First-principles data

MS0 run on yttrium disulfide (C2/m), (010) surface, 8.5 Å film finished: electron affinity = 2.74 eV
HSEsol run on Ca2MnI6 (P-31m), sheet, 1 layer finished: electron affinity = 2.88 eV
DFT-LDA run on Ba2Sn3O8 (C2/m), (110) surface, 11.4 Å film finished: electron affinity = 3.23 eV
GAM run on SrGe2I6, neutral I vacancy (next to 1 Ge and 2 Sr) in a sheet, 27-atom cell (remark: doubtful) finished: electron affinity = 3.82 eV
HSE run on cubic Rb3Bi (Fm-3m), (110) surface, 6.3 Å film finished: electron affinity = 1.92 eV
rVV10 run on UO2Br (Cmcm), sheet, 2 layers finished: electron affinity = 5.74 eV
HSE run on Bi1 Br1 Mg1 S2 (C2/m), (100) surface, 6.3 Å film finished: electron affinity = 3.77 eV
TM run on Mg1 Sn1 Sr1 (Pnma), (001) surface, 8.7 Å film finished: electron affinity = 2.27 eV
DFT-LDA run on F1 H4 K5 (Immm), (100) surface, 5.9 Å film finished: electron affinity = 1.24 eV
HSE12s run on iron(II) fluoride, (001)-oriented film, about 10 Å thick, with Br for the outermost F (remark: doubtful: the result may owe much to the strain of another method's geometry) finished: electron affinity = 3.24 eV
HSE12s run on dimagnesium carbide (Fm-3m), (111) surface, 15.7 Å film finished: electron affinity = 1.83 eV
GGA-PBEsol run on I2 Rb1 Tl1 (R3m), (11-20) surface, 14.7 Å film finished: electron affinity = 2.28 eV
HSE run on ordered Mg0.5Cd0.5S (Pmmn), (010) surface, 15.9 Å film finished: electron affinity = 3.54 eV
r²SCAN run on AlGeP (P3m1), (11-20) surface, 3.9 Å film finished: electron affinity = 4.16 eV
GGA-PBEsol run on Al1 B1 N2 (R3m), (11-20) surface, 5.7 Å film finished: electron affinity = 2.71 eV
r2SCAN+rVV10 run on SrFeO6I (P312), (11-20) surface, 10.4 Å film (remark: not the ground state) finished: electron affinity = 5.10 eV
r²SCAN run on AgIn2Te3I (Cm), (010) surface, 4.4 Å film finished: electron affinity = 3.68 eV
r2SCAN+rVV10 run on bismuth telluride (Pnma), 2D sheet, 1 layer finished: electron affinity = 4.13 eV; vs observed: Bi2Te3 (R-3m): electron affinity = 5.2 eV
GGA-PBEsol run on Cs2 Ga3 (I4/mmm), (101) surface, 5.8 Å film finished: electron affinity = 1.27 eV
HSE12s run on Ag2 Ge1 S1 Te2 (Cmc2_1), (010) surface, 7.3 Å film finished: electron affinity = 4.30 eV
mTASK run on Al2 Ca1 Te4 (I422), (100) surface, 4.0 Å film finished: electron affinity = 2.06 eV
HISS run on MgYAlGe2 (P3m1), (11-20) surface, 4.2 Å film finished: electron affinity = 3.33 eV
DFT-LDA run on ordered In0.5Ga0.5S (Cm), 2D sheet, 3 layers (remark: doubtful) finished: electron affinity = 4.01 eV
r2SCAN+D3(BJ) run on S4 Se2 Sn3, 2D sheet (remark: doubtful) finished: electron affinity = 5.09 eV
r²SCAN run on Gd2Ge2O7 (C2/m), (110) surface, 11.1 Å film finished: electron affinity = 2.50 eV
HSE run on EuCrO3 (Pnma), (001) surface, 8.0 Å film (remark: not the ground state; doubtful: a label or description may not fit the structure that was computed) finished: electron affinity = 4.72 eV
TASK run on Ge1 In2 S1 (I-42d), (110) surface, 4.2 Å film finished: electron affinity = 2.87 eV
MS-B86bl run on LuScS2Br2 (Pmm2), sheet, 1 layer (remark: doubtful) finished: electron affinity = 4.14 eV
HSE run on F6 K1 Mn1 Rb1 (F-43m), (110) surface, 8.8 Å film finished: electron affinity = 4.14 eV
HSE run on Ag2 Cl3 Rb1 (Immm), (100) surface, 8.5 Å film finished: electron affinity = 3.03 eV
r2SCAN+D3(BJ) run on Ga3Al2P5 (C2), (100) surface, 17.2 Å film finished: electron affinity = 3.49 eV
r2SCAN+rVV10 run on tritin tetroxide (P2_1/c), 2D sheet, 2 layers finished: electron affinity = 3.04 eV